{"formula": "CCHCHCHCC adsorbed on the Ru(10-15) surface", "xc": "rev-vdW-DF2", "remark": "this method missed its lab check", "ΔE_form (ref. CH4(g) and H2(g)) [eV]": 4.84}
{"formula": "Cl-for-O substitution in amorphous Ga-Zn oxide with 5 Ga to every 1 Zn", "case": "at an O site with original Ga–O bond lengths of 1.84, 1.92 and 1.96 Å, EF at the CBM, referenced to ½Cl2 and ½O2", "xc": "DD-PBE0", "remark": "a learned potential made the glass; not checked against measurements; one site in one model", "defect formation energy E^f[X^q] for q = +1 [eV]": 3.57, "defect formation energy E^f[X^q] for q = -1 [eV]": 3.35}